orthorhombic ordered Hf$_{0.25}$Ti$_{0.75}$Si$_2$ (C222) was studied in LDA, where its longest distance from Si to its first shell of neighbours equals 3.258 Å.